rev-vdW-DF2 on r²SCAN+rVV10 geometries run on one HF molecule on free-standing graphene with a four-atom hole (one C and its three neighbours) (remark: r2SCAN+rVV10 missed its lab check on the few such cases measured; assumes that the spin changes freely; partly strain, at r2SCAN+rVV10's lattice constant) finished: energy difference between the permeation transition state and the physisorbed state = 2.33 eV
ωB97X-D3(BJ) run on the gas-phase ligand exchange Mo(N(CH3)2)4 + AlH3 → MoH(N(CH3)2)3 + AlH2(N(CH3)2) finished: TS entropy at 298 K and 1 bar relative to separated reactants (singlet pathway, step 2 of 2) = -178.0 J/(mol K), zero-point energy contribution to the transition-state enthalpy relative to the separated reactants (singlet pathway, step 2 of 2) = 19.4 kJ mol⁻¹
r²SCAN+rVV10//rev-vdW-DF2 run on the reaction Ni(EtCp)2* → Ni(EtCp)* + (EtCp)* on Al/Ni-terminated NiAl(110) precovered with 2.4 (EtCp) per nm², 1.64 nm² cell (remark: the same calculation in rev-vdW-DF2 missed its lab check on clean surfaces' barriers; the layer rearranges into a higher form than its reference, and a lower one may exist; the search may have missed a lower arrangement of the layer; DFT didn't follow the whole path; the saddle is mainly another motion than the bond's breaking; the clean surface's value is doubtful) finished: ΔEa,app (covered − clean), with gas-phase reference states = 1.83 eV
r²SCAN ΔSCF on HSE06 geometries run on monoclinic HfO2(001) slab supported on non-crystalline SiO2, O atom (bonded to 3 Si at 1.73 to 1.89 Å; 5.3 Å from the defect's centre; 2.9 Å into the amorphous SiO2 from the interface) at an O vacancy (charge +2; 3.4 Å into the amorphous SiO2 from the interface) in a stack (remark: atoms' shifts narrowly missed their lab check; one small model of the interface; atoms move off their sites; includes this model's interface dipole) finished: O 1s XPS chemical shift from the mean line inside the monoclinic HfO2 layer of the defect-free stack = 4.37 eV
harmonic transition-state theory on r²SCAN+rVV10//rev-vdW-DF2 run on NbCl5* → NbCl4* + Cl* over Si-terminated NbSi2(10-12) in the presence of 3.3 N(CH3)2 per nm², 1.53 nm² of surface per periodic cell (remark: the same calculation in rev-vdW-DF2 missed its lab check on clean surfaces' barriers; the layer rearranges into a higher form than its reference, and a lower one may exist; the saddle has no imaginary mode on a rigid slab; the surface itself rearranges; the search may have missed a lower arrangement of the layer; may be too fast, as any rise to the separated fragments isn't counted) finished: log10(kf/s⁻¹) at 200 °C = 10.8, log10(kf/s⁻¹) at 300 °C = 11.1, log10(kf/s⁻¹) at 400 °C = 11.3
r²SCAN with a full core hole run on amorphous gallium zinc oxide with an atomic Ga:Zn ratio of 5:1, O atom (neighbours Ga at 1.89 Å (which has 4 O), Ga at 1.92 Å (5 O), Ga at 1.94 Å (5 O)), defect-free, melt-quenched sample 7, broadened by 1 eV, energy scale aligned to the experimental peak of ZnO (remark: such values missed their lab check; a learned potential made the glass) finished: onset energy of the oxygen K-edge NEXAFS spectrum at the 0.25 Mb level = 532.76 eV, O K-edge XAS centroid (528–548 eV) = 538.80 eV, O K-edge XAS peak position (1st of 3 peaks) = 534.1 eV, energy of the 2nd of 3 maxima in the oxygen K-edge X-ray absorption spectrum = 539.2 eV, O K-edge photoabsorption peak location (no. 3 of 3) = 545.2 eV
one-shot HSE06 on r²SCAN+rVV10 orbitals and geometries run on free-standing rutile (P42/mnm) TiO2(110) slab with 4 cation layers, 2×1 surface cell, 1 × (3 oxygen atoms replaced by 2 nitrogen atoms) on each face per 38 Å² cell (remark: not checked against measurements) finished: E_surf (mean of both faces, relative to the crystal and free NH3 and H2O at 0 K) = 2.35 J m⁻², energy to replace 3 O of the bare film with 2 N, using NH3 and producing H2O (negative if favored) = 4.494 eV, ionisation energy change ΔIE from the bare film (bulk band-edge reference, two-face average) = -0.92 eV
RPBE on r²SCAN geometries run on cubic zirconium nitride (ZrN) in Fm-3m, cubic, Pd at the Zr position, rich limits from the elemental reference phases or the onset of spontaneous vacancy formation, neglecting secondary compound phases (remark: not checked against measurements) finished: defect formation energy of dissolved Pd, Zr-rich chemical potentials, bulk Pd reference = 3.71 eV, defect formation energy of dissolved Pd, N-rich chemical potentials, bulk Pd reference = 1.74 eV
RPBE run on C diffusion along the Σ11 (332)[1-10] symmetric tilt grain boundary in bcc Mo (remark: the same calculation in r2SCAN missed its lab check) finished: ΔE_sub of C relative to the most stable C state there = 2.07 eV, energy difference between interstitial C and the most stable state of C there = 0.00 eV
r²SCAN+rVV10//rev-vdW-DF2 run on reaction IrCl(CO)3(g) + Zn(C2H5)2(g) → Ir(s) + Zn(C2H5)Cl(g) + 1/2 C2H4(g) + 1/2 C2H6(g) + 3 CO(g) (remark: this method missed its lab check, putting depositions too far uphill) finished: reaction energy (electronic) = 1.05 eV, Gibbs reaction energy at 200 °C, all gases at 1 bar each = -1.07 eV, Gibbs reaction energy at 300 °C, all gases at 1 bar each = -1.47 eV, Gibbs reaction energy at 400 °C, all gases at 1 bar each = -1.87 eV
ωB97M-V//r²SCAN+rVV10 run on pristine β-Ga2O3(010), reaction Ga* + 3 HCl(g) + NMe3(g) → Ga vacancy holding 3 H + GaCl3(NMe3)(g) at a top Ga atom (originally bonded to 3 O), simulation cell with a 1.37 nm² cross-section parallel to the surface (remark: not checked against measurements; the surface is metastable, as it has a lower form) finished: overall reaction energy, normalized per atom removed = -5.64 eV
ωB97X-D3(BJ) run on gas-phase ligand-exchange reaction SiH2(CH3)2 + BH3 → SiH3CH3 + BH2CH3 finished: ΔS_rxn at 298 K and 1 bar = 18.0 J/(mol K), ΔZPE of reaction = 1.1 kJ mol⁻¹